First-principles data

formula	space group	method	volume [Å³ per atom]
In2GeS5	P1, #1	r²SCAN	28